Calculated properties

compound  case  method  remark  result
germanium (100)-(2×1) surface with one SH group and one hydrogen atom per dimer and the groups lined up on one side of the row  band of the Hf-Cl stretch of Cl bonded to Hf (the lower in wavenumber of 2 such; one mode per cell) at the reacting site after the step S-H* + HfCl4 → S-HfCl3* + HCl, in-plane cell area of 1.3 nm²  rev-vdW-DF2  the product may have lower forms  band position (harmonic approximation) 309 cm^-1
theta-Al2O3  aluminum-site gallium neighboring hydrogen at an interstitial site, charge -1, C1 symmetry, local vibrational mode: the 2nd highest of 3  RPBE at r2SCAN's lattice  -  harmonic wavenumber ν̃ 1782 cm^-1
w-AlN  aluminum-site boron neighboring a nitrogen-site vacancy, charge +3, Cs symmetry, local vibrational mode: the highest of 2  HSE06 at r2SCAN's lattice  -  harmonic wavenumber ν̃ 1005 cm^-1
amorphous InGaZnO4 surface with 6.9 OH groups per nm²  band of the skeletal bend at SiH2 bonded to N and O (mixed with the skeletal bend at C bonded to three C and N; rock of CH3 bonded to C; one mode per cell) at the reacting site before the step O-SiH2(NHtBu)* + H2O → O-SiH2(OH)* + tBuNH2 (earlier: SiH2(NHtBu)2 binds at O-H and loses NHtBu as tBuNH2), in-plane cell area of 1.2 nm²  PBEsol  such values missed their lab check in r2SCAN+rVV10; one small patch, and a learned potential made the glass  band position (harmonic approximation) 496 cm^-1
α-cristobalite SiO2(101) with 4.9 single silanols per nm²  band of the Si-O stretch of OH bonded to Hf and Si (one mode per cell) at the reacting site before the step O-HfCl3* + Me2NNH2 → O-HfCl2(NHNMe2)* + HCl (earlier: HfCl4 binds at O-H and loses Cl as HCl), 1.6 nm² cell  rev-vdW-DF2  such values missed their lab check in r2SCAN+rVV10; less sure, as it couples to atoms that were held  band position (harmonic approximation) 799 cm^-1
4H-SiC  silicon-on-carbon antisite neighboring a silicon-on-carbon antisite, 4H polytype, charge +1, Cs symmetry, local vibrational mode: the 2nd highest of 3, in a phonon gap  r²SCAN  its lab check passed, but had no case like this  harmonic wavenumber ν̃ 667 cm^-1; wavenumber ν̃ in the harmonic approximation (Si-30 replacing Si-28 on the defect's Si site) 658 cm^-1
β-Si3N4(0001) functionalized with NH2 at 6.0/nm² and NH at 6.0/nm²  band of the antisymmetric N-H stretch of hydrogen-bonded NH2 bonded to Si (one mode per cell) at the reacting site after the step N-H* + RuCp2 → N-Ru(C5H5)* + CpH, in-plane cell area of 1.5 nm²  r2SCAN+rVV10  such values missed their lab check in r2SCAN+rVV10; the product may have lower forms  band position (harmonic approximation) 3569 cm^-1; harmonic frequency ω of the deuterated analog (D for H) 2629 cm^-1
bare GaN(10-10)  band of the torsion of CH3 bonded to N (mixed with the skeletal bend at Ga bonded to four N; motion of the slab's own bonds; one mode per cell) at the reacting site after the step SiMe3(NMe2) → SiMe3* + NMe2*, 1.0 nm² cell  PBEsol  the product may have lower forms; less sure, as it couples to atoms that were held  band position (harmonic approximation) 289 cm^-1